Simulation summary

K₃PbCd₂F₉ [P3̄m1] | r2SCAN | formation energy -2.7 eV per atom
Nb₂MoGa₂ [P4/mbm] | r2SCAN | field gradient Vzz (Nb) -1.32 ×10²¹ V/m² | field gradient's asymmetry (Nb) 0.64 | quadrupole coupling size (Nb) 10.2 MHz | highest NQR line (Nb) 1.64 MHz | field gradient Vzz (Mo) 3.11 ×10²¹ V/m² | field gradient's asymmetry (Mo) 0.00
LaZnGe [P-6m2] | r2SCAN | wavelength (dip in reflectance) 580 nm | reflectance (dip in reflectance) 37 %
C₃H₂AgN₃O₂ [P2₁/c] | r²SCAN+rVV10 shifted to the HSE06 gap | theoretical onset above band gap 0.14 eV | onset of direct absorption at 10 per μm 3.02 eV | direct absorption at 589 nm 0.00 per μm | efficiency of an ideal solar cell 0.5 μm thick by direct absorption 6.5 %
Ti2Nb6Rh [C2/m] | r2SCAN | colour CIELAB (L*) 84 | colour CIELAB (a*) -1 | colour CIELAB (b*) 6 | colour CIELAB (C*) 6
UNi₂Si₂ [I4/mmm] | r2SCAN | states at the Fermi level 0.56 per eV per atom
BaPd3Zn2 [P6/mmm] | r2SCAN | interband ε2 (0.5 eV) 40 | interband ε2 (0.75 eV) 21 | interband ε2 (1 eV) 13 | interband ε2 (1.25 eV) 13 | interband ε2 (1.5 eV) 14 | interband ε2 (2 eV) 16
NiCo(TeO₃)₂ [C2] | HSE06 | sizes of the largest moments within atomic spheres (Co) 2.53 μB | sizes of the largest moments within atomic spheres (Ni) 1.71 μB
Rb₂K₂HgAs₂ [R3̄m] | r²SCAN+rVV10 | volume 39 Å³ per atom
Hf₃Fe₂Co [P4/mmm] | r2SCAN | mean Bader charge (Hf) 1.30 e | mean Bader charge (Fe) -1.31 e | mean Bader charge (Co) -1.28 e
CuP₂TeO₈ [P2₁/m] | r2SCAN | energy above hull 22 meV/atom | cohesive energy 4.73 eV/atom | density 4.17 g/cm³ | formation energy with spin-orbit coupling -1.752 eV/atom
C₁₁H₁₆Cl₄ [P2₁] | r²SCAN+rVV10 | electron effective mass 5.00 electron masses
Cs3Rb2(O2)4 [C2/m] | r²SCAN+rVV10 | volume 24 Å³ per atom
AmClF2 [Cmcm] | r2SCAN | formation energy -3.5 eV per atom
C₁₅H₁₆N₂O₃S [P1̄] | r²SCAN+rVV10 | mean Bader charge (C) 0.12 e | mean Bader charge (H) 0.12 e | mean Bader charge (O) -1.35 e | mean Bader charge (N) -1.39 e | mean Bader charge (S) 3.18 e
Ba3Mn2O8 [R-3m] | HSE06 | theoretical least direct gap 3.54 eV